DFT results

Q: What does LAK on r²SCAN geometries give for an O atom (bonded to 1 In and 2 Zn; to 2 In and 2 Zn without the defect; 2.89 Å from the defect) at interstitial H (charge -1; as a hydroxyl; nearest metals Ga at 2.5 Å, In at 2.6 Å, Zn at 2.8 Å, In at 3.0 Å and In at 3.1 Å) in amorphous InGaZnO4 of low density (5.24 g/cm³) (remark: such values missed their lab check; a learned potential made the glass; metals trap two of the electrons, and in HSE06 such forms are almost never as stable as charge +1; the sign means little, as η is near 1)?
A: The ¹⁷O quadrupole coupling C_Q (eQV_zz/h) is 4.67 MHz.